{"formula": "clean ruthenium (0001) surface", "case": "reaction MoO2Cl2 → MoO2Cl2* (between the inhibitors) at a full inhibitor layer of bis(dimethylamino)dimethylsilane (bound by SiMe2(NMe2)2 → SiC6H17N2* + ½ H2; 1.9 per nm²), 1.57 nm² cell, gas at 10 Pa", "xc": "transition-state theory on optB88-vdW//r²SCAN+rVV10", "remark": "not checked against measurements; from a constrained structure, not a true saddle; the adsorbed precursor is ionized, so this holds only at about one per cell; the inhibitors move aside, over an unknown barrier; the top may be a constrained point on the way into the layer; with estimated vibrations", "log10 of the net rate per site in s⁻¹, ignoring competing reactions (250 °C)": 4.2, "log10 of the net rate per site in s⁻¹, ignoring competing reactions (400 °C)": 3.6, "log10 of the net rate per site in s⁻¹, ignoring competing reactions (550 °C)": 0.7}